Simulation summary

r2SCAN+rVV10 gives TmAgTe2 in P3m1, no. 156 a formation energy per atom of -1.01 eV atom⁻¹.